Computed values

At the DFT-r2SCAN level, ZnO2 (Pa-3) (+1% uniaxial strain along [110]) shows a 50th-percentile optical transition energy of 10.03 eV, an E$_{strained}$ − E$_{unstrained}$ of 0.541 meV/atom and a σ (uniaxial, tension positive) of 1.786 GPa.
According to DFT-r2SCAN, Al$_2$B$_6$N$_5$P$_3$ (P3m1) (+1% uniaxial strain parallel to [1$\bar{1}$00]) has a 50th-percentile optical transition energy of 7.688 eV, an E$_{strained}$ − E$_{unstrained}$ of 0.984 meV/atom and a σ (uniaxial, tension positive) of 2.914 GPa.
According to GAM, silver tetracyanoborate (P$\bar{4}$3m) has a 50th-percentile optical transition energy of 7.743 eV.
According to rev-vdW-DF2, Swarts reagent (Ama2) has a 50th-percentile optical transition energy of 7.237 eV.